Computed values

| crystal | case | functional | mean distance from N to 4 Zn neighbours (for the defect's N, 64-site cell, one k-point) [Å] | net spin moment [μB] |
|---|---|---|---|---|
| ZnTe | N_Te, charge -1, Td symmetry | r²SCAN | 1.992 | 0 |